According to DD-PBE0 on HSE06 geometries, an Au$_{\mathrm{Si}}$-N$_{\mathrm{Si}}$ pair in elemental silicon-I (charge 0, spin 1, about C3v symmetry, nucleus: Si with 4 Si at 2.35 to 2.36 Å, 5.92 Å from the atom with the most spin, mean of 6 alike) (remark: the ground state is unsure) has a site spin magnetisation (Voronoi-cell integration) of 0.034 electrons.
According to r2SCAN on HSE06 geometries, F on C's site in 4H-SiC (P63mc) (4H polytype, charge +2, spin 1/2, on the quasi-cubic site of C, about Cs symmetry, nucleus: Si with 4 C at 1.87 to 1.89 Å, 3.08 Å from the atom with the most spin) (remark: this charge is never the stable one) has a site spin magnetisation (Voronoi-cell integration) of 0.009 electrons.
According to DFT-HSE06, a Si$_{\mathrm{Hf}}$ center in hafnium dioxide (Pca2$_1$, No. 29) (charge +1, spin 1/2, about C1 symmetry, nucleus: Hf with 7 O at 2.10 to 2.24 Å, 3.62 Å from the atom with the most spin) (remark: the electron may be partly the host's own) has a site spin magnetisation (Voronoi-cell integration) of -0.001 electrons and a d-projected spin magnetization within the atom's PAW sphere of -0.001 electrons.
At the DFT-HSE06 level, a Mg$_{\mathrm{Si}}$-N$_{\mathrm{O}}$ pair in α-quartz silicon(IV) oxide (P3$_2$21, No. 154) (charge +2, spin 1/2, about C1 symmetry, nucleus: Mg with 4 O at 1.82 to 2.14 Å, part of the defect, 2.88 Å from the atom with the most spin) shows a site spin magnetisation (Voronoi-cell integration) of 0.004 electrons, an integrated s spin density inside the atomic PAW sphere of 0.001 electrons and a p-orbital spin population in the atom's PAW sphere of 0.001 electrons.